{"formula": "cubic HgDy3C", "sg": "Pm-3m", "xc": "DFT-PBE", "ρ_calc [g/cm³]": 9.90, "E_hull (compound itself excluded from the hull) [meV atom⁻¹]": -4, "DOS(E_F) [per eV per atom]": 1.31}